Task: estimate the MACE-MPA-0 (machine-learned potential) result for B2AsPO8 [I-4].
Answer: shear modulus (Hill average) 47.26 GPa, Young's modulus (Hill average) 107.5 GPa, elastic constant C11 89.44 GPa, elastic constant C12 5.66 GPa, elastic constant C13 39.05 GPa and elastic constant C33 121.0 GPa